DFT results

m-HfO2 (001) slab in vacuum (P21/c, 6 cation layers), adsorbate density 2 NH3/26 Å² on each face
functional: one-shot HSE06 on r²SCAN+rVV10 orbitals and geometries
remark: not checked against measurements; sensitive to the arrangement of H; the k-mesh can miss a band edge
ionisation energy (mean of both faces): 5.05 eV

unsupported 8-cation-layer (011) slab cleaved from ferroelectric o-ZrO2 (Pca21), c-axis polarization, 3 NH3 added to each side of the slab, in-plane cell area 38 Å²
functional: one-shot HSE06 on r²SCAN+rVV10 orbitals and geometries
remark: not checked against measurements; it may have no barrier to the lower form; some molecules are loosely bound and turn easily; sensitive to the arrangement of H; only metastable; the k-mesh can miss a band edge
ionisation energy (polarization's positive face): 4.40 eV
ionisation energy (polarization's negative face): 5.23 eV
electron affinity (polarization's positive face): 0.75 eV
electron affinity (polarization's negative face): 1.58 eV
theoretical band gap (counting any surface states): 3.6 eV

a free-standing (112) film of 8 cation layers cut from tetragonal (P42/nmc) Hf0.5Zr0.5O2, indexed on a 3.6 × 3.6 × 5.2 Å cell, Hf and Zr in alternate planes, bare
functional: one-shot HSE06 on r²SCAN+rVV10 orbitals and geometries
remark: not checked against measurements; the film left that phase as it relaxed, and what it became depends on the search; the k-mesh can miss a band edge
ionisation energy (mean of both faces): 6.59 eV
electron affinity (mean of both faces): 1.37 eV
theoretical band gap (counting any surface states): 5.2 eV